First-principles data

At the r2SCAN ΔSCF on r2SCAN+rVV10 geometries level, a C atom (bonded to H and 2 C) of intact adsorbed acetylacetone (enol) on TiN(100) (clean surface) (coverage 0.86 per nm²) (remark: not checked against measurements) shows a core-level C 1s binding-energy shift (relative to C bonded to H and 2 C in gaseous Hacac, after adding the adsorbate-free surface's work function) of -2.89 eV, an initial-state part of the C 1s shift (relative to C bonded to H and 2 C in gaseous Hacac, after adding the adsorbate-free surface's work function) of -0.43 eV and a final-state (screening) part of the C 1s shift (relative to C bonded to H and 2 C in gaseous Hacac, after adding the adsorbate-free surface's work function) of -2.46 eV.

According to HSE06 ΔSCF on r2SCAN+rVV10 geometries, a C atom (in a molecule with no bond to the surface; bonded to 2 C; one of 2 alike) of intact adsorbed 3-hexyne on α-cristobalite SiO2(101) with 4.9 Q³ silanols/nm² (coverage 0.61 per nm²) (remark: not checked against measurements) has a core-level C 1s binding-energy shift (relative to C bonded to 2 C in gaseous hexyne) of 0.13 eV.